regular Si-Si bond with added Cl near the interface of nitrided SiO₂ on Si(001), located in Si, interface 1 at a distance of 1.2 Å by DFT-r2SCAN (remark: one site in one model; not checked against measurements) -> binding energy relative to an isolated Cl atom with the Fermi level at the Si valence band maximum (positive = bound) 2.03 eV, Cl binding energy with respect to the isolated atom, Fermi energy at the centre of the Si band gap (positive if binding is favourable) 1.96 eV, energy required to remove Cl as a free atom with E_F at the bottom of the Si conduction band 2.33 eV